{"compound": "Nb-substituted ZnO (P63mc, Zn-site dopant fraction 1.39%, dopant density 5.9×10²⁰ cm⁻³)", "system": "periodic charge-neutral dopants, lattice of the undoped crystal from r2SCAN, site point group m, no spin-orbit coupling", "method": "r2SCAN meta-GGA", "remark": "not checked against measurements; another form is close in energy, and other methods may prefer it", "band-center energy of the second-lowest Nb d level in the minority-spin conduction band, referenced to the VBM [eV]": 4.24, "onset of the second-lowest minority-spin Nb-d level in the conduction band above E_VBM [eV]": 3.76, "top of the second-lowest minority-spin Nb d state within the conduction band, measured from the VBM [eV]": 4.76, "occupation of the second-lowest resonant Nb d level in the conduction band, spin-minority channel [%]": 0.0, "niobium fraction of the second-lowest minority-spin Nb d-derived level in the conduction band [%]": 48}